1. tetragonal BaTiO3 (P4mm), La on Ba's site: DFT-HSE06 (remark: the perfect host is probably unstable at 0 K) closest lanthanum–oxygen distance, charge state +1 2.53 angstrom, off-center displacement of La (charge state +1) 0.19 angstrom
2. ceria (CeO2) (Fm-3m), La on Ce's site: DFT-HSE06 closest lanthanum–oxygen distance, charge state -1 2.46 angstrom, off-center displacement of La (charge state -1) 0.00 angstrom
3. α-quartz GeO2 (P3_121, trigonal), La dopant on a Ge site (La_Ge): DFT-HSE06 (remark: this charge state isn't settled) closest lanthanum–oxygen distance, charge state +3 2.15 angstrom, off-center displacement of La (charge state +3) 2.05 angstrom, closest lanthanum–oxygen distance, charge state +1 2.19 angstrom, off-center displacement of La (charge state +1) 1.47 angstrom, closest lanthanum–oxygen distance, charge state -1 2.22 angstrom, off-center displacement of La (charge state -1) 0.31 angstrom
4. beta-Ga2O3, La dopant on a Ga site (La_Ga), Wyckoff position 4i, 6-fold coordinated by O, average bond length 2.00 Å: DFT-HSE06 (remark: this charge state isn't settled) closest lanthanum–oxygen distance, charge state +1 2.23 angstrom, off-center displacement of La (charge state +1) 0.38 angstrom, closest lanthanum–oxygen distance, charge state 0 2.23 angstrom, off-center displacement of La (charge state 0) 0.29 angstrom
5. wurtzite BeO (P6_3mc, hexagonal), La dopant on a Be site (La_Be): DD-RSH-CAM (remark: this charge state isn't settled) closest lanthanum–oxygen distance, charge state -1 2.21 angstrom, off-center displacement of La (charge state -1) 0.24 angstrom, closest lanthanum–oxygen distance, charge state -2 2.19 angstrom, off-center displacement of La (charge state -2) 0.35 angstrom, closest lanthanum–oxygen distance, charge state -3 2.21 angstrom, off-center displacement of La (charge state -3) 0.34 angstrom
6. HfSiO4 (I4_1/amd, tetragonal), La dopant on a Si site (La_Si): DFT-r2SCAN closest lanthanum–oxygen distance, charge state +3 2.05 angstrom, off-center displacement of La (charge state +3) 1.21 angstrom, closest lanthanum–oxygen distance, charge state +1 2.12 angstrom, off-center displacement of La (charge state +1) 0.72 angstrom, closest lanthanum–oxygen distance, charge state 0 2.11 angstrom, off-center displacement of La (charge state 0) 0.69 angstrom
7. YAG (Y3Al5O12) (Ia-3d), La on Al's site, on the 16a site with 6 O neighbours at a mean 1.92 Å: DFT-HSE06 (remark: this charge state isn't settled) closest lanthanum–oxygen distance, charge state +2 2.27 angstrom, off-center displacement of La (charge state +2) 0.16 angstrom, closest lanthanum–oxygen distance, charge state +1 2.27 angstrom, off-center displacement of La (charge state +1) 0.18 angstrom, closest lanthanum–oxygen distance, charge state 0 2.29 angstrom, off-center displacement of La (charge state 0) 0.00 angstrom
8. alpha-SnO (P4/nmm), La on Sn's site: DD-RSH-CAM closest lanthanum–oxygen distance, charge state +1 2.33 angstrom, off-center displacement of La (charge state +1) 0.07 angstrom
9. HfZrO4 (Cmmm, orthorhombic), La dopant on a Hf site (La_Hf): DFT-HSE06 closest lanthanum–oxygen distance, charge state +1 2.23 angstrom, off-center displacement of La (charge state +1) 0.59 angstrom, closest lanthanum–oxygen distance, charge state 0 2.26 angstrom, off-center displacement of La (charge state 0) 0.35 angstrom, closest lanthanum–oxygen distance, charge state -1 2.29 angstrom, off-center displacement of La (charge state -1) 0.12 angstrom
10. ferroelectric LiTaO3 (R3c, rhombohedral), La dopant on a Ta site (La_Ta): DD-RSH-CAM closest lanthanum–oxygen distance, charge state +4 2.24 angstrom, off-center displacement of La (charge state +4) 0.40 angstrom, closest lanthanum–oxygen distance, charge state +2 2.18 angstrom, off-center displacement of La (charge state +2) 0.30 angstrom, closest lanthanum–oxygen distance, charge state -2 2.23 angstrom, off-center displacement of La (charge state -2) 0.16 angstrom
11. cubic Sc2O3 (Ia-3), La on Sc's site, on the 8a site with 6 O neighbours at a mean 2.12 Å: DFT-HSE06 closest lanthanum–oxygen distance, charge state +1 2.33 angstrom, off-center displacement of La (charge state +1) 0.07 angstrom, closest lanthanum–oxygen distance, charge state 0 2.34 angstrom, off-center displacement of La (charge state 0) 0.01 angstrom
12. bixbyite In2O3, La dopant on an In site (La_In), 24d site, 6-fold O coordination, mean distance 2.19 Å: DFT-r2SCAN closest lanthanum–oxygen distance, charge state +2 2.32 angstrom, off-center displacement of La (charge state +2) 0.20 angstrom, closest lanthanum–oxygen distance, charge state +1 2.25 angstrom, off-center displacement of La (charge state +1) 0.05 angstrom, closest lanthanum–oxygen distance, charge state 0 2.30 angstrom, off-center displacement of La (charge state 0) 0.04 angstrom